Ba4BrIP2 (P2/m, No. 10) was studied in HSE06, where its cell volume per atom equals 39 A^3/atom.
Within SevenNet-0 (machine-learned potential), ScInN2 (scandium indium nitride) (P-4m2, No. 115) is found to have a Γ-point frequency of the computational cell's topmost phonon branch of 601.6 cm^-1 and an excess enthalpy over a mechanical mixture of F-43m InN and F-43m ScN of -8.208 meV atom⁻¹.
Within PBEsol, MgIn2SnAs4 (magnesium indium tin arsenide) (I-42m, No. 121) (P = 1 GPa) is found to have a lowest zone-center optical phonon frequency (negative if imaginary) of 50.10 cm^-1.
Within MACE-MPA-0 (machine-learned potential), MgCdZn2Se4 (magnesium cadmium zinc selenide) (Amm2, No. 38) (remark: without LO-TO splitting) is found to have a highest Γ-point phonon frequency of 270 cm^-1.
Ge3Si3Sn2 (Pm, No. 6) was studied in PET-OMAD-S (machine-learned potential), where its Hill shear modulus equals 33.02 GPa, its Hill-averaged Young's modulus equals 84.35 GPa, its Hill-averaged Poisson ratio equals 0.278, its empirically estimated Vickers hardness equals 4.985 GPa, its speed of sound (longitudinal, polycrystalline) equals 4.811 km s⁻¹ and its transverse wave speed cT in a polycrystalline solid equals 2.670 km s⁻¹.
Within PBEsol+DMFT, CrB-type HfNi is found to have a maximum dynamically screened moment of a d shell in the paramagnetic state of 0.000 μB, a largest instantaneous d-shell moment m_inst of 1.050 μB and a quasiparticle mass enhancement of 1.063.
Within r2SCAN, IrB4 (iridium boride) (R-3m, No. 166) is found to have a ρλ product along [001] of 13.17 10⁻¹⁶ Ω m².
Ag2Al2S3O (Pc) was studied in MACE-MPA-0 (machine-learned potential), where its transverse wave speed cT in a polycrystalline solid equals 1.926 km s⁻¹ and its elastic-constant Debye temperature TD equals 234.1 K.